Simulation summary

Formula	Case	Theory	Remark	Result
a Ga vacancy near the interface of Al2SiO5 on GaN(0001)	6.1 Å into the GaN from interface 1, the Ga face, (0001), of GaN against Al2SiO5, at a site bonded to 4 N	HISS	one site in one model; a metastable level in HSE06; the defect moves or rebonds away from this site; a broken-symmetry spin state; the same calculation in HSE06 missed its lab check	energy of the +2/+1 transition level relative to the valence-band edge of GaN 1.63 eV
near-interface Ga vacancy, Al₂O₃ on (0001) GaN	0.8 Å deep in GaN, interface 1, Ga-face (0001) GaN/Al₂O₃	hybrid DFT (HSE06)	one site in one model; a metastable level; the defect moves or rebonds away from this site; includes a wider rearrangement of the stack; a broken-symmetry spin state; this method missed its lab check	energy of the +1/0 transition level relative to the valence-band edge of GaN 1.92 eV
O vacancy close to the GaN(0001)/HfO₂ interface	amorphous HfO₂ on GaN(0001̄) (N face), interface no. 2, 1.5 Å from the interface into the HfO₂, site with 3 Hf nearest neighbours	TASK	one site in one model; one charge is only metastable; the glass itself may hold the carrier; the same calculation in HSE06 missed its lab check	energy of the -1/-2 transition level relative to the valence-band edge of GaN 3.78 eV
Al vacancy in the interfacial region of pseudomorphic Al₀.₅Ga₀.₅N on GaN(0001)	in Al₀.₅Ga₀.₅N, 3.5 Å from interface 2 (GaN (0001̄), N face, against Al₀.₅Ga₀.₅N), 4 N neighbours	HISS	one site in one model; the same calculation in HSE06 missed its lab check	energy of the 0/-1 transition level relative to the valence-band edge of GaN 1.51 eV; energy of the -1/-2 transition level relative to the valence-band edge of GaN 2.15 eV; energy of the -2/-3 transition level relative to the valence-band edge of GaN 2.49 eV
N vacancy close to the GaN(11̄00)/SiO₂ interface	0.5 angstroms inside the GaN from interface 1, at a site with 3 Ga and 1 Si bonds	TASK	one site in one model; a metastable level in HSE06; the defect moves or rebonds away from this site; includes a wider rearrangement of the stack; the same calculation in HSE06 missed its lab check	energy of the +3/+2 transition level relative to the valence-band edge of GaN 1.64 eV
N vacancy with added H near the interface of Si₃N₄ on the polar faces of GaN	1.5 Å into amorphous Si₃N₄ from interface 1 (Ga face, (0001), of GaN)	TASK	one site in one model; one charge is only metastable; the glass itself may hold the carrier; the passivant doesn't stay bonded at the defect; the defect moves or rebonds away from this site; the same calculation in HSE06 missed its lab check	energy of the +1/0 transition level relative to the valence-band edge of GaN 0.30 eV